Simulation summary

Formula	Symmetry	Case	Theory	Result
tetragonal Ti<sub>4</sub>MnMoNi<sub>2</sub>	P4/mmm	-	HSE06	density of electronic states g(E) within roughly 0.2 eV on either side of the Fermi level 0.357 states/eV per atom
tetragonal Ti<sub>2</sub>InSi	P4/mmm	same cell size and shape as Ti<sub>2</sub>InGa	TPSS	density of electronic states g(E) within roughly 0.2 eV on either side of the Fermi level 0.579 states/eV per atom; Fermi-surface average of v<sub>F</sub> 3.307 10⁵ m/s
monoclinic Ti<sub>2</sub>PtSe<sub>6</sub>	C2/m	under an applied pressure of 3 GPa	rVV10	density of electronic states g(E) within roughly 0.2 eV on either side of the Fermi level 0.237 states/eV per atom
tetragonal EuMg<sub>2</sub>Au<sub>2</sub>	I4/mmm	-	r²SCAN	density of electronic states g(E) within roughly 0.2 eV on either side of the Fermi level 0.786 states/eV per atom; spin polarisation in the vicinity of the Fermi level 46.76 %; maximum local spin moment 6.525 Bohr magnetons
hexagonal Sc<sub>4</sub>InSnC<sub>2</sub>	P-6m2	same cell size and shape as Ti<sub>4</sub>InSnC<sub>2</sub>	HSE06	density of electronic states g(E) within roughly 0.2 eV on either side of the Fermi level 0.168 states/eV per atom
SrAu2Ga2	P4/nmm	at 1 GPa	GGA-PBEsol	density of electronic states g(E) within roughly 0.2 eV on either side of the Fermi level 0.436 states/eV per atom
tetragonal W<sub>3</sub>Si<sub>4</sub>	I4/mmm	-	AM05	density of electronic states g(E) within roughly 0.2 eV on either side of the Fermi level 0.166 states/eV per atom
trigonal HfSnS<sub>3</sub>Te	P3m1	-	vdW-DF-C09	density of electronic states g(E) within roughly 0.2 eV on either side of the Fermi level 0.364 states/eV per atom
trigonal WNb<sub>2</sub>S<sub>4</sub>Se<sub>2</sub>	P3m1	-	r²SCAN	density of electronic states g(E) within roughly 0.2 eV on either side of the Fermi level 0.652 states/eV per atom
trigonal WTi<sub>2</sub>SiC<sub>4</sub>	P3m1	-	HSE06	density of electronic states g(E) within roughly 0.2 eV on either side of the Fermi level 0.228 states/eV per atom
orthorhombic Hf<sub>3</sub>Nb<sub>2</sub>Pt	Cmmm	-	GGA-PBEsol	density of electronic states g(E) within roughly 0.2 eV on either side of the Fermi level 1.146 states/eV per atom
ZrTiPd2Cu2Al2	P-4m2	-	r2SCAN-L	density of electronic states g(E) within roughly 0.2 eV on either side of the Fermi level 0.468 states/eV per atom